DFT results

Formula, System, Method, Remark, Sc effective coordination number, Greatest distance of any Sc atom from its ideal site [angstrom], Greatest distance of any O atom from its ideal site [angstrom]
perovskite-type BiScO3, "space group R3c, zero stress", r2SCAN+rVV10, not checked against measurements, 5.8, 0.29, 0.49